CaPd₂Au₄ (#139), (101)-oriented surface, 4.2 Å film; HSE06; theoretical electronic band gap 0.00 eV
chalcopyrite CuGaSe₂, Si dopant on a Ga site (SiGa), 10% Si; r2SCAN; theoretical largest energy gap near the Fermi level 0.443 eV; theoretical E_LUMO − E_HOMO 0.000 eV; vs experiment: undoped CuGaSe2 (chalcopyrite, I-42d): band gap 1.72 eV
BaCaZnTe₃ (#63), neutral Ba vacancy (VBa), 36-atom cell; PBEsol; theoretical largest energy gap near the Fermi level 1.265 eV; theoretical E_LUMO − E_HOMO 0.000 eV
HfNb₂VN₄ (#156), neutral N vacancy (Vac_N) (next to 3 Hf and 3 Nb), 32-atom cell; HSE06; density of electronic states g(E) within roughly 0.4 eV on either side of the Fermi level 0.278 states/eV per atom
K₅LiSb₂ (#166), Cd dopant on a Li site (CdLi), 1 in 4; SevenNet-0 (machine-learned potential); energy of substitution -0.13 eV
Ta₄Nb₅ (#139), (100)-oriented surface, 4.9 Å film; PBEsol (remark: doubtful); density of electronic states g(E) within roughly 0.2 eV on either side of the Fermi level 0.692 states/eV per atom
IrRhNi₂ (#119); PBEsol+DMFT; theoretical electronic band gap 0.00 eV
Ba5SrLu4O10Te2 (I4mm); PBEsol; average electron effective mass 0.46 m_e
Hf3TiN4Se2 (Cm); PBEsol; V/N 14.2 A^3/atom
Hf₃Au₂CuAl₃ (#157), neutral Al vacancy (VAl), 27-atom cell, from the pure elements; HSE06 (remark: doubtful: it includes the strain energy of another functional's geometry); E_form 2.49 eV
FeCo₄Pd₅ (#47); EAM (force field); V/N 13.2 A^3/atom
NbTi5O12 (C2/m), neutral Ti vacancy (site 3 of 3), 36-atom cell; GFN1-xTB (tight binding) (remark: doubtful); density of electronic states g(E) within roughly 0.4 eV on either side of the Fermi level 0.692 states/eV per atom
YAuAl (#62); r2SCAN; V/N 20.7 A^3/atom
GeSi₆C (#160), Ga dopant on a Ge site (GaGe), 1 in 4; r2SCAN; density of electronic states g(E) within roughly 0.4 eV on either side of the Fermi level 0.117 states/eV per atom
Y₆As₂PTe₃ (#2), Se dopant on a Te site (SeTe) (site 2 of 2), 1 in 9; HSE06; density of electronic states g(E) within roughly 0.4 eV on either side of the Fermi level 0.292 states/eV per atom
MoNiCu (#187), neutral Mo-on-Ni antisite defect (MoNi), 36-atom cell, from the pure elements; HSE06 (remark: doubtful: it includes the strain energy of another functional's geometry); E_form 1.83 eV
Zr₄RuAlC₂ (#187), N dopant on a C site (NC), 1 in 8; HSE06 (remark: doubtful: the cells may differ in a second way, such as a distortion that only some of them made, so their differences needn't come from the stated change); energy of substitution -1.95 eV
Ti₂N (#162), (101̄0)-oriented surface, 11.8 Å film; r2SCAN; work function Φ 3.19 eV
ZrNiAuAl (#164), (101̄0)-oriented surface, 7.4 Å film; HISS+SOC; density of electronic states g(E) within roughly 0.2 eV on either side of the Fermi level 0.485 states/eV per atom
ScInS₃ (#36), ultrathin sheet, 1 layer; HISS; VBM depth below vacuum 7.67 eV
CaNiN (#131), P dopant on a N site (PN), 1 in 8; AM05; density of electronic states g(E) within roughly 0.4 eV on either side of the Fermi level 0.501 states/eV per atom
Ti2CrCo (Fm-3m), Mn substituting for Ti, 1 in 16; MACE-MPA-0 (machine-learned potential); energy of substitution 0.18 eV
In3Al2N3P2 (Cm), Pb substituting for In (site 2 of 3), 1 in 9; WC; theoretical E_LUMO − E_HOMO 0.000 eV
NaNCO (#160), P dopant on a N site (PN), 1 in 8; HSE03; theoretical largest energy gap near the Fermi level 4.177 eV; theoretical E_LUMO − E_HOMO 4.177 eV
ZrFeNiSi2 (I-4m2), (100) surface, 3.7 Å film; HSE06; density of electronic states g(E) within roughly 0.2 eV on either side of the Fermi level 0.359 states/eV per atom
InAl₅N₃As₃ (#8), neutral As vacancy (VAs) (site 1 of 3), 36-atom cell, from the pure elements; PBEsol; E_form 1.41 eV
KTlO₂ (#166), Cd dopant on a Tl site (CdTl), 1 in 13; HSE06; theoretical largest energy gap near the Fermi level 1.517 eV; theoretical E_LUMO − E_HOMO 0.357 eV; net μ_spin per cell 1 Bohr magnetons; highest spin moment of any atom 0.138 Bohr magnetons
Ba₂Al (#139), neutral native Ba interstitial (Baᵢ), 27-atom cell; HSE06; density of electronic states g(E) within roughly 0.4 eV on either side of the Fermi level 0.703 states/eV per atom
Sc5S2 (C2/c), (001) surface, 15.5 Å film; r2SCAN; surface energy σ 1.31 J m⁻²
HgZn2Te3 (I-4m2), (100) surface, 4.4 Å film; MS1; VBM depth below vacuum 5.16 eV
chalcopyrite ZnSnP₂ (#122); SOGGA; theoretical largest energy gap near the Fermi level 0.896 eV; theoretical E_LUMO − E_HOMO 0.896 eV; vs experiment: band gap 1.45 eV (298 K)
Ba₄Hf₃O₁₀ (#139), Sr dopant on a Ba site (SrBa) (9-fold site), 1 in 8; HSE06; lattice parameter along the a axis 4.150 angstrom; lattice parameter c 29.86 angstrom; avg. dopant–NN distance (9 neighbors) 2.826 angstrom; lattice volume change on a per-atom basis -0.888 %